First-principles data

Compound & Space group & Case & Theory & Result \\
\hline
PdPtAg & P3m1 & - & r2SCAN & electric field gradient V_zz at Pt -8.84 ×10²¹ V/m²; EFG asymmetry (Pt) 0.00 \\
ordered Mg₀.₁₂₅Zn₀.₈₇₅O & No. 8 & Hᵢ defect, at the allowed chemical potentials that minimize its formation energy & r2SCAN with HSE06 band edges & formation energy with the Fermi level at midgap 0.48 eV \\
SrLaSi₂ & No. 63 & - & r2SCAN & electric field gradient V_zz at Sr -2.13 ×10²¹ V/m²; EFG asymmetry (Sr) 0.06; absolute value of eQV_zz/h at the strontium nucleus 15.7 MHz; position of the highest-frequency peak in the strontium NQR spectrum 2.62 MHz; electric field gradient V_zz at La 11.7 ×10²¹ V/m²; EFG asymmetry (La) 0.17 \\
CaIrGaAl₃ & No. 51 & Ir-193 Mossbauer data & r2SCAN & quadrupole splitting (QS) at the Ir site 1.11 mm/s; electric field gradient V_zz at Ir 6.86 ×10²¹ V/m²; EFG asymmetry (Ir) 0.53 \\
Ti₂AuZn₆ & No. 65 & Au-197 Mossbauer data & r2SCAN & quadrupole splitting (QS) at the Au site 0.81 mm/s; electric field gradient V_zz at Au 7.63 ×10²¹ V/m²; EFG asymmetry (Au) 0.16 \\
CoRh₂Pt₆ & No. 69 & - & r2SCAN+SOC & magnetic anisotropy constant K 1.46 MJ/m³; magneto-crystalline anisotropy energy E_MCA 1.2 meV per magnetic atom; magnetic anisotropy field H_K 7.8 T; hardness parameter κ 2.88; theoretical maximum energy product 44 kJ/m³ \\
CoIr & No. 123 & Ir-193 Mossbauer data & r2SCAN & quadrupole splitting (QS) at the Ir site 1.80 mm/s; electric field gradient V_zz at Ir 11.6 ×10²¹ V/m²; EFG asymmetry (Ir) 0.00 \\
C₇H₁₄N₄OS & No. 2 & - & r2SCAN+rVV10 shifted to the HSE06 gap & Abbe no. 12 \\